Calculated properties

When a neutral In vacancy in Ti3Rh2In3 (P-62m) (24-atom cell, from the pure elements) is calculated with r²SCAN+SOC (remark: doubtful: it includes the strain energy of another functional's geometry), the formation enthalpy is 2.1 eV.

We ran DFT-PBEsol on the neutral Sn vacancy (site 1 of 2) in GeSi3C3Sn (P3m1, No. 156) (supercell size: 48 atoms, reference: pure elements) (remark: doubtful: the cell isn't fully relaxed) and found that its formation enthalpy is 3.6 eV.

We ran DFT-PBEsol on a neutral Se-on-Pb antisite defect (site 3 of 4) in ordered PbS0.75Se0.25 (Cmmm, No. 65) (supercell size: 32 atoms, reference: pure elements) and found that its formation enthalpy is 2.3 eV.

We ran SevenNet-0 (machine-learned potential) on the neutral O vacancy (site 2 of 4) in BaThP2O8 (C2/c, No. 15) (supercell size: 48 atoms, reference: pure elements) and found that its formation enthalpy is 5.0 eV.

We ran OFR2 on the neutral Mo vacancy (site 4 of 4) in TiNbMo6 (Amm2, No. 38) (supercell size: 32 atoms, reference: pure elements) (remark: doubtful: it includes the strain energy of another functional's geometry) and found that its formation enthalpy is 3.3 eV.

When a neutral Cu vacancy in Ag4CuIn3 (P3m1) (32-atom cell, from the pure elements) is calculated with PET-MAD-S 1.6 (machine-learned potential) (remark: doubtful: the cells may differ in a second way, such as a distortion that only some of them made, so their differences needn't come from the stated change), the formation enthalpy is 0.1 eV.

When a neutral Ga-on-Ge antisite defect (site 3 of 3) in La2Cu3GaGe4 (P-4m2, No. 115) (supercell size: 30 atoms, reference: pure elements) is calculated with DFT-PBEsol, the formation enthalpy is 0.0 eV.

When the neutral Au vacancy in Cs2AuAs (Cmcm, No. 63) (supercell size: 32 atoms, reference: pure elements) is calculated with MACE-MPA-0 (machine-learned potential) (remark: doubtful: it relaxed to a cell whose proportions differ from the given one's by over 8%), the formation enthalpy is 1.5 eV.

When the neutral Ca vacancy (site 1 of 3) in Ca5Pd2Ge (Fmmm, No. 69) (supercell size: 32 atoms, reference: pure elements) is calculated with r²SCAN+SOC (remark: doubtful: it includes the strain energy of another functional's geometry), the formation enthalpy is 1.1 eV.

When the neutral Sb vacancy in Ag6SnSb (P4/mmm, No. 123) (supercell size: 32 atoms, reference: pure elements) is calculated with MACE-MPA-0 (machine-learned potential), the formation enthalpy is 0.8 eV.

When the neutral La vacancy (site 2 of 2) in La3GeSe2 (Immm, No. 71) (supercell size: 30 atoms, reference: pure elements) is calculated with hybrid DFT (HSE06) (remark: doubtful: it includes the strain energy of another functional's geometry), the formation enthalpy is 3.8 eV.

When the neutral La vacancy (8-fold site) in La5SnGe2 (Fmmm, No. 69) (supercell size: 32 atoms, reference: pure elements) is calculated with DFT-PBEsol (remark: doubtful: this method may have relaxed the cell to another structure than the given one), the formation enthalpy is 2.0 eV.

We ran WC on a neutral B interstitial in InAl2B3N6 (Cm, No. 8) (supercell size: 36 atoms, reference: pure elements) (remark: doubtful: it includes the strain energy of another functional's geometry) and found that its formation enthalpy is 1.6 eV.

When the neutral Au vacancy in AgAuAl2O4 (P-6m2, No. 187) (supercell size: 32 atoms, reference: pure elements) is calculated with DFT (r2SCAN), the formation enthalpy is 0.3 eV.

When a neutral Rh-on-Zr antisite defect in MgZrRhZn (F-43m, No. 216) (supercell size: 32 atoms, reference: pure elements) is calculated with DFT-PBEsol, the formation enthalpy is 0.7 eV.

We ran optB88-vdW on a neutral Ir vacancy in CuIrCl6 (C2/m) (32-atom cell, from the pure elements) (remark: doubtful: it includes the strain energy of another functional's geometry) and found that its formation enthalpy is 3.8 eV.

When a neutral Cu interstitial in Ge7C (Imm2, No. 44) (32-atom host supercell, C-rich regime) is calculated with hybrid DFT (HSE06) (remark: doubtful: it includes the strain energy of another functional's geometry), the formation enthalpy is 0.9 eV.

When a neutral As-on-Pd antisite defect in Sr3Pd2As3 (P2_1/m, No. 11) (supercell size: 32 atoms, reference: pure elements) is calculated with optB88-vdW (remark: doubtful: it includes the strain energy of another functional's geometry), the formation enthalpy is 1.1 eV.

We ran DFT-PBEsol on a neutral Ge-on-Nb antisite defect in Nb2Mn3Ge (R-3m, No. 166) (supercell size: 24 atoms, reference: pure elements) and found that its formation enthalpy is 1.1 eV.

We ran optPBE-vdW on the neutral Ge vacancy (site 4 of 4) in Ba3Ir4Ge16 (Fmmm, No. 69) (supercell size: 46 atoms, reference: pure elements) (remark: doubtful: it includes the strain energy of another functional's geometry) and found that its formation enthalpy is 1.2 eV.

When the neutral Pd vacancy (site 5 of 5) in Sc3Pd12Sn (P4/mmm, No. 123) (supercell size: 32 atoms, reference: pure elements) is calculated with TM (remark: doubtful: it includes the strain energy of another functional's geometry), the formation enthalpy is 1.8 eV.

When a neutral B interstitial in Ti3MoSi4 (Cmc2_1, No. 36) (supercell size: 32 atoms, reference: pure elements) is calculated with MS-PBEl (remark: doubtful: it includes the strain energy of another functional's geometry), the formation enthalpy is 1.2 eV.

When a neutral Au vacancy (site 4 of 4) in La3Au8Al3 (P-1) (28-atom cell, from the pure elements) is calculated with WC (remark: doubtful: it includes the strain energy of another functional's geometry), the formation enthalpy is 1.8 eV.

We ran r²SCAN+rVV10 on a neutral He interstitial in Zr4PN2 (Cmcm) (28-atom cell, from the pure elements) (remark: doubtful: it includes the strain energy of another functional's geometry) and found that its formation enthalpy is 2.8 eV.

When the neutral Al vacancy (12-fold site) in TiIrAl5 (P4/mmm, No. 123) (supercell size: 28 atoms, reference: pure elements) is calculated with hybrid DFT (HSE06) (remark: doubtful: it includes the strain energy of another functional's geometry), the formation enthalpy is 1.7 eV.

When a neutral N interstitial in CsTe2O6 (Fd-3m, No. 227) (supercell size: 36 atoms, reference: pure elements) is calculated with hybrid DFT (HSE06) (remark: doubtful: it includes the strain energy of another functional's geometry), the formation enthalpy is 3.1 eV.

When a neutral Li interstitial in ordered Ga0.125Al0.875P (P3m1, No. 156) (supercell size: 48 atoms, reference: pure elements) is calculated with SevenNet-l3i5 (machine-learned potential), the formation enthalpy is -0.6 eV.

We ran TM on the neutral C vacancy (site 2 of 5) in Zr2Nb2WC5 (Cm, No. 8) (supercell size: 30 atoms, reference: pure elements) (remark: doubtful: it includes the strain energy of another functional's geometry) and found that its formation enthalpy is 0.3 eV.

We ran r²SCAN+SOC on the neutral Ga vacancy (4-fold site) in ScPt2Ga7 (I4/mmm, No. 139) (supercell size: 30 atoms, reference: pure elements) (remark: doubtful: it includes the strain energy of another functional's geometry) and found that its formation enthalpy is 1.2 eV.

When a neutral Se vacancy (site 2 of 2) in ZrSe2 (P63/mmc) (36-atom cell, Se-rich) is calculated with MACE-MPA-0+D3(BJ) (machine-learned potential), the formation enthalpy is 2.5 eV.

We ran hybrid DFT (HSE06) on a neutral Sb vacancy (next to 4 Ga) in Ga4AlSb5 (I-4) (30-atom cell, from the pure elements) (remark: doubtful: it includes the strain energy of another functional's geometry) and found that its formation enthalpy is 3.8 eV.

When the neutral Ni vacancy in MgHfNi4 (F-43m, No. 216) (supercell size: 24 atoms, reference: pure elements) is calculated with PET-OMat-S (machine-learned potential), the formation enthalpy is 2.0 eV.